First-principles data

crystal, system, method, remark, ΔE vs. the undeformed cell [meV/atom], avg. in-plane stress (+ = tension) [GPa]
tetragonal PTO, -2.4% biaxial strain in the (110) plane, PET-MAD-S 1.6 (machine-learned potential), doubtful: it relaxed to a cell whose proportions differ from the given one's by over 8%, 8.945, -4.753